RPBE-D3//r2SCAN+rVV10 gives F$_{2}$ on amorphous HfO$_{2}$ bearing 6.7 nm⁻² F (coverage 0.84 per nm², reacted: split into 2 × F (on Hf), 1 F-F bond opened) (remark: not checked against measurements; one small patch, and a learned potential made the glass; the surface is metastable, as it has a lower form; other products may be lower) a reactive adsorption energy from the gas (negative if exothermic) of -3.04 eV.
r2SCAN+rVV10//rev-vdW-DF2 predicts that Al(N(CH3)2)2(dmap) adsorbed on Al-terminated NiAl(100) (dmap: 1-dimethylamino-2-propoxide) (remark: the same calculation in rev-vdW-DF2 missed its lab check) has an adsorption energy (negative if bound) of -3.55 eV and a formation energy (against Al(s), CH4(g), H2O(g), NH3(g) and H2(g)) of 3.74 eV.
r2SCAN+rVV10 predicts that SnS2 [P-3m1] (1T polytype, in tension along [0001], other stresses relaxed) (remark: on a k-mesh that may miss the band edges) has a calculated band gap (at 0% tensile strain) of 1.73 eV, a calculated band gap (at 1% tensile strain) of 1.79 eV, a calculated band gap (at 2.5% tensile strain) of 1.84 eV, a calculated band gap (at 5% tensile strain) of 1.85 eV, a calculated band gap (at 7.5% tensile strain) of 1.85 eV and a calculated band gap (at 8.8% tensile strain) of 1.86 eV.
RPBE+D4 predicts that Mn substituted at Al sites of the NiAl(110)/graphene bilayer coincidence interface (one solute atom per 1.04 nm², matched at 9:20 surface cells, rotated by 30°, graphene strained by 0.8% and -1.2%) (remark: not checked against measurements; an idealized interface, with no sites tried inside the graphene) has a segregation energy from a substitutional site in bulk NiAl (negative if bound) (most stable site) of -0.03 eV.
optB88-vdW//rev-vdW-DF2 gives Zn(C$_{2}$H$_{5}$)$_{2}$ adsorbed on the Mo(110) surface precovered with 2.9 × 10^14 (CH$_{3}$)$_{3}$CN/cm² (lateral cell area: 1.75 nm²) (remark: the same calculation in rev-vdW-DF2 missed its lab check on clean surfaces; an adsorbed state may be short-lived; only a state on top of the layer, and a chemisorbed one may have been missed; it may split as it lands) an adsorption energy (negative if bound) of -0.56 eV.
transition-state theory on rev-vdW-DF2//r2SCAN+rVV10 gives the reaction O-Ti(C5H5)(NMe2)2* + O3 → O-Ti(NMe2)2(C5H5O3)* (oxidant's insertion; following O-H* + TiCp(NMe2)3 → O-Ti(C5H5)(NMe2)2* + HNMe2; the grafted Ti is bonded to one O of the surface) on α-cristobalite SiO2(101) with 4.9 single silanols per nm² (1.63 nm² cell) (remark: not checked against measurements; a higher saddle may lie on the way; one determinant describes ozone poorly) a log10 of the rate of crossing the barrier in s⁻¹ (from the gas at 1 Torr, per free site, 200 °C) of 3.4, a log10 of the rate of crossing the barrier in s⁻¹ (from the gas at 1 Torr, per free site, 300 °C) of 3.0 and a log10 of the rate of crossing the barrier in s⁻¹ (from the gas at 1 Torr, per free site, 400 °C) of 2.8.
PBEsol on rescaled r2SCAN geometries predicts that the substitutional-interstitial Cu-O pair (Cu on the Ru site) in ruthenium aluminide (RuAl) [Pm$\bar{3}$m] (CsCl-structured host, 108-site supercell, separation 2.31 Å, disjoint first-neighbour shells, local environment of O: 2 Al, 1 Ru) (remark: not checked against measurements; the interaction reaches far, so further shells and periodic images may matter) has a binding energy (positive if they attract) of 0.075 eV.
r2SCAN+rVV10 predicts that antipolar orthorhombic (Pbca) Hf$_{0.5}$Zr$_{0.5}$O$_{2}$ with Sr on 3.12% of cation sites, compensating vacancies on 1.56% and uncompensated vacancies on 1.56% of O sites (σ = 0, single SQS configuration, Zr$_{16}$Hf$_{15}$SrO$_{62}$) has an effective coordination number of O of 3.3 and a mean bond length of O of 2.135 Å.